Co3Mn [P4/mmm]
functional: r2SCAN + SOC
orbital moment per Mn atom (M ∥ c): 0.016 μB
m_orb(Mn) for M ∥ a: 0.015 μB

Co3Mn4 [R-3]
functional: r2SCAN + SOC
orbital moment per Co atom (M ∥ c): 0.038 μB
m_orb(Co) for M ∥ a: 0.037 μB

CrMgS4Y [Imma]
functional: r2SCAN + SOC
m_orb(Cr) for M ∥ a: -0.017 μB
μ_orb of Cr (spins ∥ b): -0.017 μB

Cr4GeAsN2 [P-6m2]
functional: r2SCAN + SOC
orbital moment per As atom (M ∥ c): 0.002 μB
m_orb(As) for M ∥ a: 0.001 μB

CaMnO2 [Pmmn]
functional: r2SCAN + SOC
orbital moment μL of Mn for spins parallel to [0.97 1 0]: 0.002 μB
orbital moment per Mn atom (M ∥ c): 0.002 μB

AgNiPd [P4/nmm]
functional: r2SCAN + SOC
orbital moment per Pd atom (M ∥ c): 0.019 μB
m_orb(Pd) for M ∥ a: 0.016 μB

Co14FeNi [Amm2]
functional: r2SCAN + SOC
μ_orb of Fe (spins ∥ b): 0.061 μB
orbital moment per Fe atom (M ∥ c): 0.055 μB

Na2VAs2 [Ibam]
functional: r2SCAN + SOC
orbital moment per As atom (M ∥ c): 0.008 μB
orbital moment μL of V for spins parallel to [0.23 1 0]: -0.010 μB
orbital moment μL of As for spins parallel to [0.23 1 0]: 0.006 μB

AlFeHf [P-62m]
functional: r2SCAN + SOC
orbital moment per Hf atom (M ∥ c): -0.018 μB
m_orb(Hf) for M ∥ a: -0.014 μB

Ca2CrTiO6 [P21/c]
functional: r2SCAN + SOC
orbital moment μL of Cr for spins parallel to [0.80 0 1]: -0.038 μB
orbital moment μL of Cr for spins parallel to [1 0 0.09]: -0.028 μB

CrPRh5 [P4/mmm]
functional: r2SCAN + SOC
orbital moment per Cr atom (M ∥ c): 0.015 μB
m_orb(Cr) for M ∥ a: 0.010 μB

Fe2Ge3Mn [Cmmm]
functional: r2SCAN + SOC
orbital moment per Mn atom (M ∥ c): 0.021 μB
orbital moment per Fe atom (M ∥ c): 0.047 μB
μ_orb of Mn (spins ∥ b): 0.014 μB
μ_orb of Fe (spins ∥ b): 0.053 μB

GdIO [P4/nmm]
functional: r2SCAN + SOC
orbital moment per Gd atom (M ∥ c): 0.019 μB
m_orb(Gd) for M ∥ a: 0.016 μB

CoHf2Mo [P4/mmm]
functional: r2SCAN + SOC
orbital moment per Hf atom (M ∥ c): -0.010 μB
m_orb(Hf) for M ∥ a: -0.013 μB

Co7Fe2Hf3 [R-3m]
functional: r2SCAN + SOC
m_orb(Fe) for M ∥ a: 0.061 μB

CrI6Ir [C2]
functional: r2SCAN + SOC
orbital moment μL of Cr for spins parallel to [0.30 0 1]: 0.057 μB